According to HSE06, Ba₄Nb₂O₉ [P-3m1] has a calculated smallest valence-to-conduction band separation at the same k-point of 4.60 eV, a mass per unit volume of 5.77 g/cm³ and an energy relative to competing phases of 37 meV/atom.

At the r2SCAN level, NaTe₃ [P-3c1] shows a calculated smallest valence-to-conduction band separation at the same k-point of 0.78 eV and a calculated band gap in the presence of spin-orbit coupling of 0.70 eV.

At the HSE06 level, TiRuS₂I₂ [Imm2] shows a calculated smallest valence-to-conduction band separation at the same k-point of 1.48 eV.

According to r2SCAN+U, MnThI₆ [R-3] has a calculated smallest valence-to-conduction band separation at the same k-point of 2.87 eV.

According to HSE06, Sr₂AgZn₂P₃ [P6₃/mmc] has a calculated smallest valence-to-conduction band separation at the same k-point of 0.23 eV.

At the HSE06 level, CsK₂FeH₆ [I4/mmm] shows a calculated smallest valence-to-conduction band separation at the same k-point of 3.08 eV.

According to r2SCAN, CsCuO₂ [Cmcm] has a calculated smallest valence-to-conduction band separation at the same k-point of 1.64 eV.

At the r2SCANh level, cotunnite titania shows a calculated smallest valence-to-conduction band separation at the same k-point of 3.22 eV, a mass per unit volume of 5.21 g/cm³ and an energy relative to competing phases of 282 meV/atom. Experimentally, TiO2 (anatase, I41/amd) has a smallest direct gap of 3.5 eV. Experimentally, TiO2 (rutile, P42/mnm) has a density of 4.2 g/cm³ (specific gravity).

At the r2SCAN level, iron mercury thiocyanate (HgFe(SCN)₄) [I-4] shows a calculated smallest valence-to-conduction band separation at the same k-point of 0.59 eV.

According to HSE06, Y₄Mg₂Se₃S₅ [R3m] has a calculated smallest valence-to-conduction band separation at the same k-point of 2.48 eV.

At the PBE0 level, SrSiF6 [R-3m] shows a calculated smallest valence-to-conduction band separation at the same k-point of 10.71 eV, a mass per unit volume of 4.00 g/cm³ and an energy relative to competing phases of 9 meV/atom.

According to r2SCAN+rVV10, zinc telluride (ZnTe) [P4₂/mnm] has a calculated smallest valence-to-conduction band separation at the same k-point of 1.95 eV. Measurements on ZnTe (cubic, F-43m) find a band gap of 2.25 eV (300 K).

According to r2SCAN+rVV10, Na2MgCl4 [I-42d] has a calculated smallest valence-to-conduction band separation at the same k-point of 5.76 eV.

At the HSE06 level, YbIBr [P3m1] shows a calculated smallest valence-to-conduction band separation at the same k-point of 3.25 eV.

According to HSE06, rubidium hexafluoroantimonate (RbSbF₆) [R-3] has a calculated smallest valence-to-conduction band separation at the same k-point of 7.84 eV.

According to HSE06, cesium bisulfate (CsHSO₄) [P-1] has a calculated smallest valence-to-conduction band separation at the same k-point of 7.43 eV.

At the HSE06 level, Cs₂CuGaCl₆ [Fm-3m] shows a calculated smallest valence-to-conduction band separation at the same k-point of 1.13 eV.

At the r2SCAN+U level, RbTlMnF₅ [Pmmm] shows a calculated smallest valence-to-conduction band separation at the same k-point of 2.28 eV.

According to HSE06, HgPtS2 [C2/m] has a calculated smallest valence-to-conduction band separation at the same k-point of 1.93 eV.

According to HSE06, TlCd(NO2)3 [R3] has a calculated smallest valence-to-conduction band separation at the same k-point of 3.89 eV.

According to HSE06, InSnIBr2 [Cm] has a calculated smallest valence-to-conduction band separation at the same k-point of 1.32 eV.

According to HSE06, AgPbTeF [P4/nmm] has a calculated smallest valence-to-conduction band separation at the same k-point of 2.12 eV.

According to HSE06, Sr₂LaF₇ [P3m1] has a calculated smallest valence-to-conduction band separation at the same k-point of 8.55 eV and a mass per unit volume of 4.96 g/cm³.

According to HSE06, ε-ferric oxyhydroxide has a calculated smallest valence-to-conduction band separation at the same k-point of 3.29 eV.